Computed values

Compound  Case  Functional  Remark  Oxygen 1s core-level binding energy minus its mean value in the film without defects [eV]
amorphous InGaZnO4 (a-InGaZnO4)  O atom (neighbours Ga at 1.89 Å (which has 4 O), In at 2.12 Å (6 O), Zn at 2.17 Å (4 O), In at 2.19 Å (5 O); 2.78 Å from the defect) at an O vacancy (charge 0; the missing O was bonded to 1 In, 1 Ga and 2 Zn; nearest metals In at 1.7 Å, Zn at 1.9 Å, Zn at 2.1 Å, Ga at 2.6 Å and In at 3.3 Å)  LAK ΔSCF on r²SCAN geometries  not checked against measurements; a learned potential made the glass  0.57